With DFT (r2SCAN), we obtain for rhombohedral C3H12AlN (R3m) ((11-20) biaxial strain, ε = +3.6%) a conduction-band effective mass of 1.47 mₑ.
Calculations on triclinic C4H10Se (P1) ((010) biaxial strain, ε = +0.5%) with DFT (r2SCAN) (remark: doubtful) yield a conduction-band effective mass of 1.08 mₑ.
With hybrid DFT (HSE06), we obtain for hexagonal NaNbSe2 (P-6m2) a conduction-band effective mass of 0.48 mₑ.
Calculations on trigonal GaAlPAs (P3m1) ((0001) biaxial strain, ε = -1.5%) with MS2 yield a conduction-band effective mass of 0.26 mₑ.
Calculations on C10H10Br2N2 (P-1) (at 3 GPa) with HISS yield a conduction-band effective mass of 1.60 mₑ.
Calculations on K2OsO2F4 (C2/m) with DFT-PBEsol (remark: doubtful) yield a conduction-band effective mass of 4.48 mₑ.
Calculations on SiO2 (P21) (+3% shear strain between [100] and [010]) with r2SCAN+D3(BJ) yield a conduction-band effective mass of 0.54 mₑ. Measurements on SiO2 (amorphous) find an electron mass of 0.5 m_e (film, tunnelling effective mass, thermally grown thin oxide, Fowler-Nordheim tunnelling).
Calculations on tetragonal Mg5SeTe4 (I-4) with PBEsol+D3 yield a conduction-band effective mass of 0.17 mₑ.